GaAl$_{4}$N$_{5}$ (I4/m, No. 87), -4.5% strain along the [100] axis, no transverse cell relaxation by DFT (r2SCAN) => electron effective mass 0.43 m0
KRuF2Cl2 (P4/mmm) by mBEEF (remark: doubtful: it includes the strain energy of another functional's geometry) => E$_{f}$ -1.69 eV per atom
La$_{2}$InTe (R$\bar{3}$m, No. 166) by LAK => calculated band gap E$_{g}$ 0.00 eV
Ru$_{2}$CuAl (P2/m, No. 10) by DFT (PBEsol) => volume per atom 13.1 Å3/atom
RbMg$_{3}$CdP$_{3}$ (Pmm2, No. 25) by DFT-LDA => bulk elastic modulus 38 GPa
TaMo$_{2}$B$_{2}$ (P4/mbm, No. 127), under biaxial strain of +2.4% in the (001) plane, other dimensions fixed by HISS => calculated band gap E$_{g}$ 0.00 eV
Mn$_{6}$FeAlO$_{2}$ (Fm$\bar{3}$m, No. 225) by MS-B86bl => E$_{f}$ -0.34 eV per atom
SrVSbO$_{6}$ (P$\bar{1}$, No. 2), P$\bar{1}$ site ordering, fraction of unlike pairs = 67% by SCAN+rVV10 (remark: doubtful: it includes the strain energy of another functional's geometry) => configurational energy (Cm ordering taken as zero) -2.716 meV/atom